Calculated properties

SCAN run on ZrTiMo2S8 (Cm) finished: electronic density of states near the Fermi level (within about 0.4 eV) = 0.539 states/eV per atom
TM run on Pt5InSi (P4/mmm) finished: formation energy from the elements = -0.56 eV/atom
r2SCAN+D3(BJ) run on C2F6O3 (P-1), external pressure of 1.5 GPa finished: lowest optical-branch frequency at the BZ center (negative for an imaginary mode) = 44.32 1/cm
DFT-r2SCAN run on VTa5 (Cmmm), +1.5% isotropic strain within the (010) plane finished: distance from tantalum to the furthest atom in its first coordination sphere = 3.408 Å, strain along the (010) plane normal = -1.788 %
DFT-PBEsol run on In5P4As (I-4m2) finished: formation energy from the elements = -0.20 eV/atom
DFT-HSE06 run on InScY2N4 (P4/mmm), +1.5% isotropic strain within the (001) plane finished: calculated smallest direct gap = 0.723 eV, elastic strain energy = 6.493 meV per atom, half-trace of the in-plane stress tensor (compression negative) = 5.034 GPa
DFT-PBEsol run on TcKRb2O4 (I-4) finished: me* = 1.57 m_0
vdW-DF-cx run on AuCaF5 (P-1) (remark: doubtful) finished: me* = 3.97 m_0
DFT-HSE06 run on NbTaV2N4 (P3m1) finished: calculated energy gap = 0.00 eV
DFT-r2SCAN run on Bi2CuAgBa2 (P-6m2) finished: electronic density of states near the Fermi level (within about 0.2 eV) = 0.025 states/eV per atom
DFT-r2SCAN run on Ru3CuNi2Pt2 (Fmmm) finished: lowest optical-branch frequency at the BZ center (negative for an imaginary mode) = 54.59 1/cm
HSE12 run on monoclinic HfO2 (P21/c), +2% uniaxial strain along [001] finished: calculated energy gap = 6.20 eV [measured: unstrained HfO2 (monoclinic, P21/c): band gap 5.7 eV]